First-principles data

rev-vdW-DF2 predicts that the band of the rock of GeH3 bonded to Ge (2 modes per cell) at the reacting site after the step GeH4(g) → GeH3* + H* (at neighbouring atoms of two dimers in one row (bare Ge and bare Ge)) on (2×1) reconstruction of clean Si(001) (2.4 nm² supercell) (remark: not checked against measurements; the product may have lower forms) has an infrared intensity I⊥ (per cell, field perpendicular to the surface plane) of 0.6 km/mol.